Calculated properties

Q: What does r²SCAN+rVV10 give for a Sc4AsTe4(101) slab (space group C2/m, No. 12) (terminated by ScTe2 (out of Sc4AsTe4), with Sc3AsTe2 (out of Sc4AsTe4) and Sc4AsTe4 beneath)?
A: The vacuum work function is 4.54 eV.

Task: estimate the r2SCAN result for an ordered Zr0.5Ti0.5(011) slab (space group Amm2, No. 38) (Zr-terminated, with Ti beneath).
Answer: vacuum work function 3.56 eV